Simulation summary

## Sr2MnReO6 [Fm-3m], under 16 GPa
AM05 results
remark: doubtful
calculated E_g: 0.00 eV

## CsRbPdSe2 [C2/m], ordered C2/m structure with 43% unlike-atom pairs
DFT-HSE06 results
ΔE_f: -1.04 eV atom⁻¹

## CsPtF6 [R-3m], uniaxial [1-100] strain of -3%, laterally clamped
WC results
remark: doubtful: a control may not isolate what it is meant to, or may not be quite as described
density of states within about 0.2 eV of the Fermi energy: 1.520 states/eV per atom

## KGaS2 [C2]
DFT-PBEsol results
ΔE_f: -1.00 eV atom⁻¹

## In3BSb4 [P4/mmm]
PET-MAD-S 1.6 (machine-learned potential) results
cell volume per atom: 26.0 Å³ per atom

## In3Ag2Co2Sb3 [P3m1], under 2 GPa
OFR2 results
calculated E_g: 0.00 eV

## Sr2NiAu [P63/mmc]
r2SCAN+rVV10 results
cell volume per atom: 31.8 Å³ per atom

## BaRhAsO6 [P-31c]
MS0 results
reciprocal of the direction-averaged inverse hole effective mass: 1.987 m₀
highest spin magnetic moment among all atomic sites: 1.023 μB

## YCuS2 [C2/m]
optB86b-vdW results
remark: doubtful: it includes the strain energy of another functional's geometry
ΔE_f: -1.54 eV atom⁻¹

## Cr4TiC5 [R-3m]
DFT-PBEsol results
ΔE_f: -0.13 eV atom⁻¹

## RbAlBiH [P3m1]
DFT (LDA) results
calculated minimum direct energy gap: 0.778 eV

## ordered Cd0.2Hg0.8Se0.6S0.2Te0.2 [C2221], (010) in-plane biaxial strain of -1%
HSEsol results
calculated E_g: 0.00 eV

## YCo2P2 [I4/mmm]
PET-OMat-S (machine-learned potential) results
Voigt–Reuss–Hill shear modulus: 96.16 GPa
Young's modulus E in the Hill approximation: 238.1 GPa
c11: 279.8 GPa
c12: 77.62 GPa
c13: 102.0 GPa
c33: 239.9 GPa

## C6H8Cl2N2Pd [P2/c]
rVV10 results
ΔE_f: -0.27 eV atom⁻¹

## ZrFe2In [P4/mmm]
DFT (LDA) results
density of states within about 0.2 eV of the Fermi energy: 1.129 states/eV per atom
average Fermi velocity: 1.752 10⁵ m/s
spin polarization near E_F: -72.22 %
Voigt–Reuss–Hill shear modulus: 79.60 GPa
Young's modulus E in the Hill approximation: 208.0 GPa
c11: 277.4 GPa

## Au2InSn [Pmmn], starting from the Pmmn structure
DFT-PBEsol results
ΔE_f: -0.23 eV atom⁻¹

## Ni2CuGa [P4/mmm]
DFT-PBEsol results
c33: 241.5 GPa
c44: 126.0 GPa
Poisson's ratio (Hill): 0.309
polycrystalline P-wave velocity: 5.707 km s⁻¹
aggregate shear-wave velocity V_S: 3.000 km s⁻¹
elastic Debye temperature θ_D: 445.8 K

## Au2I4BrCl [Pm]
PBEsol+D3 results
reciprocal of the direction-averaged inverse hole effective mass: 0.765 m₀

## CaTi2O5 [P-1]
SevenNet-0 (machine-learned potential) results
incompressibility: 78 GPa

## Ti3S4Te2 [P3m1]
r2SCAN+D3(BJ) results
density of states within about 0.2 eV of the Fermi energy: 0.358 states/eV per atom

## Fe2Rh5Pt [I4/mmm], (001) in-plane biaxial strain of +3%
DFT-r2SCAN results
cell volume per atom: 14.0 Å³ per atom

## Fe3Zn [I4/mmm]
DFT-PBEsol results
magnetization M: 1.73 μB/atom

## Ag2CuAl3 [P3m1]
DFT-PBEsol results
calculated E_g: 0.00 eV

## CuAg6Sb2 [P-62m]
DFT-r2SCAN results
unit-cell edge length a: 7.156 Å
lattice parameter c: 3.993 Å
ρ_calc: 8.948 g cm⁻³
mean nearest-neighbour distance: 2.685 Å